Ta2 Te8 V1 W1 (space group No. 156), (0001) plane strained biaxially by -1.6% by PBEsol+DMFT => calculated band gap 0.00 eV
Cs1 H1 Pb1 (space group No. 11) by r2SCAN meta-GGA => energy of formation -0.26 eV/atom
C2 Pt1 Tb1 (space group No. 38), under uniaxial strain of +2% in the [100] direction, other dimensions fixed by r2SCAN meta-GGA (remark: doubtful: the cells may be in different spin or electronic states, so their differences needn't come from the stated change) => density of states within about 0.2 eV of the Fermi level 1.196 states/eV per atom, mean Fermi velocity 1.013 10⁵ m/s, spin polarisation near the Fermi level -84.51 %, largest spin moment on one atom 5.682 μB
γ-MnS (space group P63mc) by mBEEF (remark: not the ground state) => largest spin moment on one atom 4.501 μB; vs observed: ordered moment 5 μB (wurtzite, for Mn)